Computed values

- RuPtZnAl(110) (space group F-43m), 4.2 Å film: rev-vdW-DF2 workfunction 4.99 eV